Calculated properties

WC run on Ru3Co2Al5 (P2/m) finished: N(E) within ~0.4 eV of EF = 0.702 states/eV per atom
rev-vdW-DF2 run on TaNb2ReS8 (tantalum niobium rhenium sulfide) (Imm2), neutral Re on the S site (site 2 of 4), simulation box of 24 atoms finished: N(E) within ~0.4 eV of EF = 0.350 states/eV per atom
HSE06 run on Mo10Si5P (C2) finished: N(E) within ~0.4 eV of EF = 0.549 states/eV per atom
HSE06 run on intermetallic PdAu7 (Fm-3m) finished: N(E) within ~0.4 eV of EF = 0.240 states/eV per atom
r²SCAN run on MoW3O6 (molybdenum tungsten oxide) (R3) finished: N(E) within ~0.4 eV of EF = 0.116 states/eV per atom, alloy formation enthalpy from the R-3c parent compounds Mo2O3 and W2O3 = -6.507 meV atom⁻¹
LDA run on HfRh2Ag (P4/mmm), neutral Hf-on-Ag antisite, 32-atom cell (remark: doubtful) finished: N(E) within ~0.4 eV of EF = 0.474 states/eV per atom
MVS run on AgHgF6 (P-1), neutral Hg vacancy, 32-atom cell finished: N(E) within ~0.4 eV of EF = 0.261 states/eV per atom
HSE06 run on intermetallic Mg6ZnAl (P-6m2), Ge-on-Al substitution, 1 of 6 replaced finished: N(E) within ~0.4 eV of EF = 0.319 states/eV per atom
r²SCAN run on NiAs-type TiS, Bi-on-Ti substitution, 1 of 18 replaced finished: N(E) within ~0.4 eV of EF = 0.656 states/eV per atom
PBEsol run on SrPdSi3 (strontium palladium silicide) (I4mm), Sn-on-Si substitution (5-fold site), 1 of 27 replaced finished: N(E) within ~0.4 eV of EF = 0.329 states/eV per atom
PBEsol run on Fe6GaSi (iron gallium silicide) (P4/mmm) finished: N(E) within ~0.4 eV of EF = 0.951 states/eV per atom, spin polarisation in the vicinity of the Fermi level = -3.52 %, max. atomic spin moment ms = 2.541 Bohr magnetons
LDA run on Pd3Tl2S2 (R-3m), neutral S vacancy, 28-atom cell finished: N(E) within ~0.4 eV of EF = 0.574 states/eV per atom
mTASK run on Y2BiO2 (yttrium bismuth oxide) (I4/mmm) finished: N(E) within ~0.4 eV of EF = 0.109 states/eV per atom
vdW-DF-cx run on intermetallic ZrIr7 (Fm-3m), neutral vacant Ir site (next to 10 Ir and 2 Zr), simulation box of 32 atoms finished: N(E) within ~0.4 eV of EF = 0.789 states/eV per atom
PBEsol run on MnGaGe (P4/nmm), Zn substituting for Ge, 1 in 8 finished: N(E) within ~0.4 eV of EF = 0.485 states/eV per atom, spin polarisation in the vicinity of the Fermi level = -26.79 %, total magnetization of the cell = 14.91 Bohr magnetons, max. atomic spin moment ms = 1.975 Bohr magnetons
HISS run on K2TaSnO6 (potassium tantalum tin oxide) (Fm-3m) finished: N(E) within ~0.4 eV of EF = 0.406 states/eV per atom
vdW-DF3-opt2 run on Zr4Ru7Ge6 (zirconium ruthenium germanide) (Im-3m) finished: N(E) within ~0.4 eV of EF = 0.601 states/eV per atom
HSE06 run on intermetallic PdAu5In2 (Pbam), Zn-on-In substitution, dopant: Zn, 25% finished: N(E) within ~0.4 eV of EF = 0.276 states/eV per atom
HSE06 run on intermetallic ZrTiMoIr (F-43m), Mn-on-Ti substitution, 1 of 8 replaced finished: N(E) within ~0.4 eV of EF = 0.482 states/eV per atom, spin polarisation in the vicinity of the Fermi level = 14.38 %, total magnetization of the cell = 0.589 Bohr magnetons, max. atomic spin moment ms = 4.057 Bohr magnetons
PBEsol run on intermetallic Au3In4 (C2/m), neutral vacant In site (6-fold site), simulation box of 28 atoms finished: N(E) within ~0.4 eV of EF = 0.391 states/eV per atom
HSE06 run on SrPtAu11 (P-1), Cu substituting for Au (next to 11 Au, 1 Pt and 1 Sr), 1 in 22 finished: N(E) within ~0.4 eV of EF = 0.232 states/eV per atom
HSE06 run on intermetallic Au2ZnGa2 (P6_3/mmc) finished: N(E) within ~0.4 eV of EF = 0.320 states/eV per atom
r2SCAN+SOC run on intermetallic Mg2HfPt3 (P-3m1), neutral Pt on the Hf site, simulation box of 36 atoms finished: N(E) within ~0.4 eV of EF = 0.434 states/eV per atom
r²SCAN run on monoclinic WP2, Sn-on-P substitution (8-fold site), 1 of 24 replaced finished: N(E) within ~0.4 eV of EF = 0.314 states/eV per atom